* Na3CuF6 (R-3): r²SCAN+U+rVV10 bulk elastic modulus 52 GPa
* beta-Gd2Mo3O12 (P-421m, no. 113): r2SCAN bulk elastic modulus 62 GPa